Simulation summary

scheelite-type CaMoO4 (I41/a) by r²SCAN+rVV10 => formation energy -2.8 eV per atom [measured: formation enthalpy = -1544.6 kJ/mol (298 K)]
tetragonal ordered Sc0.8Ga0.2N (I-4m2) by PET-OMAD-S+D3(BJ) (machine-learned potential) => formation energy -1.5 eV per atom